compound	space group	case	theory	remark	conduction band minimum below the vacuum level [eV]
monoclinic Ga2TeSe	Cm	sheet, 1 layer thick	PBE+D3(BJ)	doubtful	3.8